DFT results

SiO<sub>2</sub> (amorphous, 4.1 surface OH per nm²), N atom (in C11H24N3Zr; bonded to 2 C and Zr; N-C 1.44 Å, N-Zr 2.08 Å) of reacted ZrCp(NMe2)3 (turned into C11H24N3Zr (with H from the slab, on O)), surface concentration Γ = 0.69 nm⁻² / PBEsol ΔSCF on r2SCAN+rVV10 geometries (remark: its lab check passed, but had no case like this; one small patch, and a learned potential made the glass; the surface is metastable, as it has a lower form; other products may be lower) / N 1s core ionization energy (relative to the vacuum level of the surface with no adsorbate, calibrated using one experimental peak) 402.50 eV
O/TiN(111) (1 ML in bulk-continuation N sites, 1/3 of the O present as OH), N atom (in C6H19N2Si, which has no bond to the surface; bonded to H, 2 C and Si; donating an H bond to O) of reacted SiMe2(NMe2)2 (turned into C6H19N2Si (with H from the slab, with no bond to the surface)), surface concentration Γ = 1.08 nm⁻² / PBEsol ΔSCF on r2SCAN+rVV10 geometries (remark: its lab check passed, but had no case like this; an idealized termination; other products may be lower; the hole is probably overscreened in this small cell; a charge-transfer final state, so the main line may lie higher) / N 1s core-electron binding energy (CEBE) from E<sub>F</sub> on a scale anchored to one measured line 402.00 eV / XPS chemical shift of N 1s from the substrate component 4.57 eV
AlN(0001) surface with 3/4 of the topmost Al atoms terminated by NH<sub>2</sub> and the remaining 1/4 by NH<sub>3</sub>, surface N atom (bonded to 3 H and Al; donating 2 H bonds to F, donating 2 H bonds to N; level with the adsorbate-free surface's top heavy atom) beside reacted hexafluorobutadiene (split into C4HF5 (with H from the slab, on N) and F (with no bond to the surface)), surface concentration Γ = 1.00 nm⁻² / PBEsol ΔSCF on r2SCAN+rVV10 geometries (remark: its lab check passed, but had no case like this; the slab has an unscreened polarization field; the slab's own field lowers the top's lines by roughly 0.55 eV against the substrate's; other products may be lower) / N 1s core ionization energy (relative to the vacuum level of the surface with no adsorbate, calibrated using one experimental peak) 402.43 eV / XPS chemical shift of N 1s from the substrate component 1.58 eV
bare β-Si<sub>3</sub>N<sub>4</sub> (0001) surface, surface N atom (bonded to 2 Si, and to Si of the adsorbate; 0.2 Å below the adsorbate-free surface's top heavy atom) beside reacted SiH2Cl2 (split into ClH2Si (on N and Si) and Cl (on Si)), surface concentration Γ = 0.67 nm⁻² / PBEsol ΔSCF on r2SCAN+rVV10 geometries (remark: its lab check passed, but had no case like this; the surface is metastable, as it has a lower form; other products may be lower) / N 1s core ionization energy (relative to the vacuum level of the surface with no adsorbate, calibrated using one experimental peak) 403.74 eV / XPS chemical shift of N 1s from the substrate component 0.93 eV
(2×2)-O_hcp/Ru(0001) at θ_O = 0.25, N atom (in C2H6N; bonded to 2 C, and to 2 Ru of the surface) of the adsorbed product of the step Ti(NMe2)4 → Ti(NMe2)3* + NMe2*, surface concentration Γ = 0.99 nm⁻² / r2SCAN ΔSCF on r2SCAN+rVV10 geometries (remark: its lab check passed, but had no case like this; the product may have lower forms) / N 1s core-electron binding energy (CEBE) from E<sub>F</sub> on a scale anchored to one measured line 398.64 eV
adsorbate-free Mo (110) facet, N atom (bonded to 2 C and Zr, and to Mo of the surface; one of 3 alike) of intact adsorbed ZrCp(NMe2)3, surface concentration Γ = 0.89 nm⁻² / r2SCAN ΔSCF on r2SCAN+rVV10 geometries (remark: its lab check passed, but had no case like this) / N 1s core-electron binding energy (CEBE) from E<sub>F</sub> on a scale anchored to one measured line 398.82 eV
Al<sub>2</sub>O<sub>3</sub> (amorphous, 7.2 surface OH per nm²), N atom (bonded to 2 N) of intact adsorbed benzotriazole, surface concentration Γ = 0.90 nm⁻² / HSE06 ΔSCF on r2SCAN+rVV10 geometries (remark: its lab check passed, but had no case like this; one small patch, and a learned potential made the glass; the surface is metastable, as it has a lower form) / N 1s core ionization energy (relative to the vacuum level of the surface with no adsorbate, calibrated using one experimental peak) 406.31 eV
aminated monoclinic HfO2(001), with 3.8 bridging NH2 and 3.8 bridging OH per nm², surface N atom (bonded to 3 H and Hf; donating 2 H bonds to O; 0.9 Å above the adsorbate-free surface's top heavy atom) beside reacted acetic acid (split into C2H3O2 (on Hf) and H (on N)), coverage 0.95 per nm² / PBEsol ΔSCF on r2SCAN+rVV10 geometries (remark: its lab check passed, but had no case like this; the surface is metastable, as it has a lower form; other products may be lower) / N 1s core ionization energy (relative to the vacuum level of the surface with no adsorbate, calibrated using one experimental peak) 404.20 eV